{"compound": "otherwise H-covered Si(110)", "system": "reaction Br* + H* → HBr(g) (recombinative desorption) at two bonded surface atoms (Si-Br and Ge-H), 1.25 nm² cell", "method": "transition-state theory on HSE06-D3(BJ)//r2SCAN+rVV10 with a CCSD(T) cluster correction", "remark": "r2SCAN+rVV10 missed its lab check on barriers; the products lie above the transition state", "log₁₀ of the first-order rate constant for barrier crossing at 400 °C, in s⁻¹": -4.9, "log₁₀ of the first-order rate constant for barrier crossing at 600 °C, in s⁻¹": -0.7, "log₁₀ of the first-order rate constant for barrier crossing at 800 °C, in s⁻¹": 2.0, "log₁₀ of the first-order rate constant for barrier crossing at 1000 °C, in s⁻¹": 3.8}
{"compound": "α-cristobalite SiO2(101) with 4.9 single silanols per nm²", "system": "reaction O-Si(nPr)Cl2* + H2O → O-Si(nPr)Cl(OH)* + HCl (co-reactant's ligand exchange; following O-H* + Si(nPr)Cl3 → O-Si(nPr)Cl2* + HCl; the grafted Si is bonded to one O of the surface), 1.63 nm² cell", "method": "transition-state theory on HSE06-D3(BJ)//r2SCAN+rVV10", "remark": "r2SCAN+rVV10 missed its lab check on barriers", "log₁₀ of the first-order rate constant for reaction from the adsorbed state, in s⁻¹, at 300 °C": 6.0, "log₁₀ of the first-order rate constant for reaction from the adsorbed state, in s⁻¹, at 400 °C": 6.8}
{"compound": "otherwise H-covered Si(110)", "system": "reaction SiH2Br2(g) → SiH2Br* + Br* (dissociative adsorption) at two bonded surface atoms (bare Si and bare Si), 1.25 nm² cell", "method": "transition-state theory on HSE06-D3(BJ)//r2SCAN+rVV10 with a ωB97M-V cluster correction", "remark": "r2SCAN+rVV10 missed its lab check on barriers", "log10 of the first-order rate constant in s⁻¹ for barrier crossing from the adsorbed state at 800 °C": 11.9, "log10 of the first-order rate constant in s⁻¹ for barrier crossing from the adsorbed state at 1000 °C": 12.0}